DFT results

Crystal  Space group  System  Theory  Remark  Result
AlBP2  P3m1, trigonal  -  WC  -  calculated band gap 0.4 eV
L12 GaFe3  -  -  DFT-LDA  without LO-TO splitting  highest zone-center phonon frequency 312 cm⁻¹
ZnCuY2As2O2  P-4m2, tetragonal  (110) biaxial strain, ε = +0.8%  MACE-MPA-0 (machine-learned potential)  -  energy relative to the unstrained cell 1.012 meV/atom; mean in-plane stress, positive in tension 1.203 GPa
LaInGaAl2  Cmcm  -  DFT-LDA  -  volume 21 Å³ per atom
CdPb5Se6  C2/m, monoclinic  -  DFT (PBEsol)  without LO-TO splitting  highest zone-center phonon frequency 149 cm⁻¹
CdSrC2N4  Cmcm, orthorhombic  -  DFT (PBEsol)  -  volume 16 Å³ per atom
Ga2Rh3Y  P6/mmm, hexagonal  -  HSE06 hybrid DFT  -  elastic constant C44 86.02 GPa; Poisson's ratio (Hill average) 0.269; longitudinal speed of sound in a polycrystal 5.614 km/s; transverse speed of sound in a polycrystal 3.154 km/s; elastic Debye temperature 407.9 K
HgZnCa2As2  Cm, monoclinic  -  HISS  -  energy of mixing from CaZnAs and CaHgAs in the C2/m structure -20.77 meV/atom